First-principles data

| Crystal | Symmetry | Method | Remark | Result |
|---|---|---|---|---|
| CuAlTeS | I2_12_12_1, no. 24 | r²SCAN | - | formation enthalpy -0.63 eV/atom |
| ordered Hg0.75Cd0.25S | I-42m, no. 121 | r2SCAN+SOC | The undoped crystal's own electrons and holes change the coefficient by 10 μV/K or more up to 10¹⁸ per cm³ at 300 K, up to 10¹⁹ at 600 K and up to 10²⁰ at 900 K, and the second set's often at heavier doping and lower temperature too. Those values, of which some even have their sign reversed, hang on the gap, and on giving electrons and holes the same relaxation time. r2SCAN usually makes a gap too narrow. HSE06 gives these bands a gap of 0.82 eV | intrinsic carrier conc. (T = 300 K) 5.6e+16 cm⁻³; intrinsic carrier conc. (T = 600 K) 1.2e+18 cm⁻³; intrinsic carrier conc. (T = 900 K) 4.8e+18 cm⁻³ |